When an O atom (bonded to 1 In and 2 Ga; 2.91 Å from the defect) at an O vacancy with one H 3.9 Å away (charge -1; as H on metal; the missing O was bonded to 1 Ga and 3 Zn; the metals nearest to the vacant site are Ga at 1.6 Å, Zn at 1.6 Å, Ga at 2.0 Å, Ga at 3.2 Å and Ga at 3.3 Å) in amorphous In-Ga-Zn oxide (In:Ga:Zn = 1:3:2) is calculated with r²SCAN (remark: not checked against measurements; a learned potential made the glass; it may ionize in a larger cell; metals trap two of the electrons, and in HSE06 such forms are almost never as stable as charge +1; without the cell's charged background, about 0.2 eV higher per unit of positive charge; with the core hole its sign may differ), the initial-state O 1s binding-energy shift (relative to its element's mean in the defect-free film) is -0.73 eV and the initial-state O 1s binding-energy shift (relative to the same atom without the defect) is -0.19 eV.
We ran r²SCAN on an O atom (bonded to 3 In and 1 Zn; 2.75 Å from the defect) at an O vacancy holding one H (charge +1; as H on metal; the missing O was bonded to 1 In, 1 Ga and 1 Zn; nearest metals Ga at 1.8 Å, Zn at 2.0 Å, In at 2.2 Å, In at 3.3 Å and In at 3.7 Å) in amorphous 10:1:1 indium-gallium-zinc oxide (remark: not checked against measurements; a learned potential made the glass; the structure isn't a minimum in HSE06; without the cell's charged background, about 0.2 eV higher per unit of positive charge; with the core hole its sign may differ) and found that its initial-state O 1s binding-energy shift (relative to its element's mean in the defect-free film) is -0.14 eV and its initial-state O 1s binding-energy shift (relative to the same atom without the defect) is 0.29 eV.
When an O atom (bonded to 1 In and 2 Ga; 3.94 Å from the defect) at interstitial H (charge -1; as H on metal; nearest metals Ga at 1.5 Å, Ga at 1.7 Å, Ga at 2.9 Å, In at 3.0 Å and In at 3.3 Å) in amorphous ternary oxide containing indium and gallium in a mole ratio of 1 to 1 is calculated with r²SCAN (remark: not checked against measurements; a learned potential made the glass; usually not the lowest form at this charge; without the cell's charged background, about 0.2 eV higher per unit of positive charge; with the core hole its sign may differ), the initial-state O 1s binding-energy shift (relative to its element's mean in the defect-free film) is 0.13 eV and the initial-state O 1s binding-energy shift (relative to the same atom without the defect) is 0.12 eV.
We ran r²SCAN on an O atom (neighbours Ga at 1.80 Å (which has 4 O), In at 2.13 Å (5 O), In at 2.20 Å (5 O); 2.74 Å from the defect) at an O vacancy (charge 0; the missing O was bonded to 2 In and 2 Ga; nearest metals Ga at 1.8 Å, In at 1.9 Å, Ga at 2.4 Å, In at 2.6 Å and Ga at 3.4 Å) in low-density non-crystalline InGaZnO4 (mass density 5.53 g/cm³) (remark: not checked against measurements; a learned potential made the glass; with the core hole its sign may differ) and found that its initial-state O 1s binding-energy shift (relative to its element's mean in the defect-free film) is 0.42 eV and its initial-state O 1s binding-energy shift (relative to the same atom without the defect) is 0.49 eV.
We ran r²SCAN on an O atom (bonded to 1 In and 3 Zn; to 2 In and 2 Zn without the defect; 2.72 Å from the defect) at an O vacancy (charge +2; the missing O was bonded to 4 Zn; nearest metals Zn at 1.9 Å, Zn at 2.0 Å, Zn at 2.2 Å, Zn at 2.5 Å and Zn at 3.4 Å) in amorphous In-Ga-Zn oxide (In:Ga:Zn = 1:1:4) (remark: not checked against measurements; a learned potential made the glass; includes a lasting rearrangement of the glass; without the cell's charged background, about 0.2 eV higher per unit of positive charge; with the core hole its sign may differ) and found that its initial-state O 1s binding-energy shift (relative to its element's mean in the defect-free film) is 0.56 eV and its initial-state O 1s binding-energy shift (relative to the same atom without the defect) is 0.29 eV.
When an O atom (bonded to 4 In; 3.01 Å from the defect) (the higher in shift of 2 such) at an O vacancy holding one H (charge +1; as H on metal; the missing O was bonded to 4 In; nearest metals In at 2.3 Å, In at 2.4 Å, In at 2.5 Å, In at 2.5 Å and In at 3.0 Å) in glassy In2O3 is calculated with r²SCAN (remark: not checked against measurements; a learned potential made the glass; without the cell's charged background, about 0.2 eV higher per unit of positive charge; with the core hole its sign may differ), the initial-state O 1s binding-energy shift (relative to its element's mean in the defect-free film) is 0.39 eV and the initial-state O 1s binding-energy shift (relative to the same atom without the defect) is -0.06 eV.
When an O atom (bonded to 1 In and 2 Ga; 2.91 Å from the defect) at an O vacancy holding one H (charge +1; as H on metal; the missing O was bonded to 1 In and 2 Ga; nearest metals Ga at 1.8 Å, Ga at 1.9 Å, In at 2.1 Å, Ga at 3.0 Å and Ga at 3.3 Å) in amorphous ternary oxide containing indium and gallium in a mole ratio of 1 to 2 is calculated with r²SCAN (remark: not checked against measurements; a learned potential made the glass; without the cell's charged background, about 0.2 eV higher per unit of positive charge; with the core hole its sign may differ), the initial-state O 1s binding-energy shift (relative to its element's mean in the defect-free film) is 0.70 eV and the initial-state O 1s binding-energy shift (relative to the same atom without the defect) is 0.08 eV.
We ran r²SCAN on an O atom (bonded to 1 In, 1 Ga and 2 Zn; 2.88 Å from the defect) at interstitial H (charge -1; as a hydroxyl; nearest metals Zn at 2.3 Å, Zn at 2.4 Å, Zn at 2.5 Å, Zn at 2.6 Å and In at 2.8 Å) in amorphous 2:1:3 indium-gallium-zinc oxide (remark: not checked against measurements; a learned potential made the glass; metals trap two of the electrons, and in HSE06 such forms are almost never as stable as charge +1; includes a lasting rearrangement of the glass; without the cell's charged background, about 0.2 eV higher per unit of positive charge; with the core hole its sign may differ) and found that its initial-state O 1s binding-energy shift (relative to its element's mean in the defect-free film) is 0.49 eV and its initial-state O 1s binding-energy shift (relative to the same atom without the defect) is 0.28 eV.
When an O atom (neighbours In at 2.09 Å (which has 6 O), In at 2.20 Å (6 O), In at 2.23 Å (6 O), In at 2.53 Å (5 O); 2.5 Å from the defect) at an O vacancy holding two H (charge 0; as two H on metals; the missing O was bonded to 2 In and 1 Ga; nearest metals Ga at 2.0 Å, In at 2.0 Å, In at 2.2 Å, Ga at 3.2 Å and Ga at 3.4 Å) in amorphous 3:2:1 indium-gallium-zinc oxide is calculated with r²SCAN (remark: not checked against measurements; a learned potential made the glass; with the core hole its sign may differ), the initial-state O 1s binding-energy shift (relative to its element's mean in the defect-free film) is -0.41 eV and the initial-state O 1s binding-energy shift (relative to the same atom without the defect) is -0.39 eV.
When an O atom (bonded to 1 In and 2 Ga; 3.43 Å from the defect) at an O vacancy with two H 4.2 and 7.2 Å away (charge +2; as one H on metal and a hydroxyl; the missing O was bonded to 3 Ga; the metals nearest to the vacant site are Ga at 1.9 Å, Ga at 2.2 Å, Ga at 2.3 Å, Ga at 3.0 Å and Ga at 3.0 Å) in amorphous ternary oxide containing indium and gallium in a mole ratio of 1 to 5 is calculated with r²SCAN (remark: not checked against measurements; a learned potential made the glass; without the cell's charged background, about 0.2 eV higher per unit of positive charge; with the core hole its sign may differ), the initial-state O 1s binding-energy shift (relative to its element's mean in the defect-free film) is 0.26 eV and the initial-state O 1s binding-energy shift (relative to the same atom without the defect) is -0.53 eV.
When an O atom (bonded to 2 In and 1 Ga; 2.92 Å from the defect) at an O vacancy with one H 2.6 Å away (charge -1; as H on metal; the missing O was bonded to 3 In and 1 Ga; the metals nearest to the vacant site are In at 1.7 Å, Ga at 2.2 Å, In at 2.2 Å, Ga at 2.5 Å and Ga at 3.5 Å) in amorphous ternary oxide containing indium and gallium in a mole ratio of 2 to 1 is calculated with r²SCAN (remark: not checked against measurements; a learned potential made the glass; metals trap two of the electrons, and in HSE06 such forms are almost never as stable as charge +1; without the cell's charged background, about 0.2 eV higher per unit of positive charge; with the core hole its sign may differ), the initial-state O 1s binding-energy shift (relative to its element's mean in the defect-free film) is 0.19 eV and the initial-state O 1s binding-energy shift (relative to the same atom without the defect) is 0.44 eV.
When an O atom (bonded to 2 Ga and 1 Zn; 2.80 Å from the defect) at an O vacancy (charge +2; the missing O was bonded to 3 Ga; nearest metals Ga at 1.8 Å, Ga at 2.2 Å, Ga at 2.5 Å, Zn at 2.9 Å and Zn at 3.8 Å) in amorphous ternary oxide containing gallium and zinc in a mole ratio of 1 to 1 is calculated with r²SCAN (remark: not checked against measurements; a learned potential made the glass; includes a lasting rearrangement of the glass; without the cell's charged background, about 0.2 eV higher per unit of positive charge; with the core hole its sign may differ), the initial-state O 1s binding-energy shift (relative to its element's mean in the defect-free film) is 0.12 eV and the initial-state O 1s binding-energy shift (relative to the same atom without the defect) is 0.35 eV.
When an O atom (bonded to 2 Ga and 1 Zn; 2.77 Å from the defect) at an O vacancy (charge 0; the missing O was bonded to 2 Ga and 1 Zn; nearest metals Ga at 1.7 Å, Zn at 1.7 Å, Ga at 2.4 Å, Ga at 3.2 Å and Ga at 3.5 Å) in amorphous ternary oxide containing gallium and zinc in a mole ratio of 2 to 1 is calculated with r²SCAN (remark: not checked against measurements; a learned potential made the glass; with the core hole its sign may differ), the initial-state O 1s binding-energy shift (relative to its element's mean in the defect-free film) is 0.02 eV and the initial-state O 1s binding-energy shift (relative to the same atom without the defect) is 0.13 eV.
When an O atom (bonded to 3 Ga; 2.19 Å from the defect) at an O vacancy with one H 2.5 Å away (charge -1; as H on metal; the missing O was bonded to 3 Ga; the metals nearest to the vacant site are Ga at 1.1 Å, Ga at 1.6 Å, Ga at 2.5 Å, Ga at 3.1 Å and Ga at 3.4 Å) in glassy Ga2O3 is calculated with r²SCAN (remark: not checked against measurements; a learned potential made the glass; metals trap two of the electrons; without the cell's charged background, about 0.2 eV higher per unit of positive charge; with the core hole its sign may differ), the initial-state O 1s binding-energy shift (relative to its element's mean in the defect-free film) is -0.02 eV and the initial-state O 1s binding-energy shift (relative to the same atom without the defect) is 0.00 eV.
We ran r²SCAN on an O atom (bonded to 2 In and 1 Zn; to 1 In, 1 Ga and 1 Zn without the defect; 2.52 Å from the defect) at an O vacancy with one H 2.7 Å away (charge -1; as H on metal; the missing O was bonded to 1 In, 1 Ga and 1 Zn; the metals nearest to the vacant site are Zn at 1.8 Å, In at 1.8 Å, In at 2.8 Å, In at 2.9 Å and Ga at 3.1 Å) in amorphous 4:2:3 indium-gallium-zinc oxide (remark: not checked against measurements; a learned potential made the glass; metals trap two of the electrons, and in HSE06 such forms are almost never as stable as charge +1; without the cell's charged background, about 0.2 eV higher per unit of positive charge; with the core hole its sign may differ) and found that its initial-state O 1s binding-energy shift (relative to its element's mean in the defect-free film) is -0.46 eV and its initial-state O 1s binding-energy shift (relative to the same atom without the defect) is -0.51 eV.
We ran r²SCAN on an O atom (bonded to 3 In and 1 Zn; to 2 In and 1 Zn without the defect; 3.00 Å from the defect) at an O vacancy (charge +2; the missing O was bonded to 4 In; nearest metals In at 2.4 Å, In at 2.4 Å, In at 2.5 Å, In at 2.6 Å and Zn at 3.7 Å) in amorphous ternary oxide containing indium and zinc in a mole ratio of 5 to 1 (remark: not checked against measurements; a learned potential made the glass; without the cell's charged background, about 0.2 eV higher per unit of positive charge; with the core hole its sign may differ) and found that its initial-state O 1s binding-energy shift (relative to its element's mean in the defect-free film) is 0.39 eV and its initial-state O 1s binding-energy shift (relative to the same atom without the defect) is 0.42 eV.